Computed values

formula  system  theory  remark  result
single Zr atom on a suspended 1T-PtSe2 monolayer containing a single Pt vacancy  adsorption from the upper side, 47 sheet atoms per supercell  HSE06+rVV10 on r2SCAN+rVV10 geometries  -  highest filled level relative to the vacuum (on the atom's side) -6.00 eV; lowest empty level relative to the vacuum (on the atom's side) -4.29 eV
(100)-oriented NiO with a clean surface  etch step *OH + *OH → *O + H2O(g) (H2O forming from OH and a neighbouring OH; once the site has reacted with 2 HBr), 1.38 nm^2 surface supercell  HSE06-D3(BJ)//r2SCAN+rVV10  not checked against measurements; no Hubbard U; the initial surface may have a lower form  activation barrier 1.84 eV; reverse barrier (from the adsorbed products) 0.45 eV
SiO2  recoiling Si atom, α-quartz structure, bonded to 4 O, 180-atom cell at 0 K, kicked about 3° off [0001], 42° from pointing at a bonded neighbour, on a line that passes 0.9 Å from the O atom 4.3 Å ahead, one trajectory after a recoil of 46.9 eV  RPBE on r2SCAN geometries  not checked against measurements  energy stored in the relaxed damage 16.88 eV
amorphous oxide with a metal composition of In:Ga:Zn = 1:4:1  Ga atom (bonded to 5 O; 3.61 Å from the defect) at interstitial H (charge +1; as a hydroxyl; nearest metals Ga at 2.4 Å, Zn at 2.5 Å, Ga at 3.1 Å, Ga at 3.2 Å and Ga at 3.3 Å)  HSE06 on r2SCAN geometries  such values missed their lab check; a learned potential made the glass; includes a lasting rearrangement of the glass  quadrupole coupling C_Q of ⁷¹Ga 7.5 MHz